indium molybdenum oxide (InMoO<sub>4</sub>) (P2<sub>1</sub>/c), (100) surface plane, O termination above Mo by r2SCAN+U -> surface relaxation Δz of the outer O atoms (relative to the slab center, outward positive) 0.68 angstrom
Cr<sub>0.048</sub>Sn<sub>0.952</sub>Se<sub>2</sub> (P-3m1), substitutionally disordered alloy by r2SCAN+rVV10 -> volume 26 Å3/atom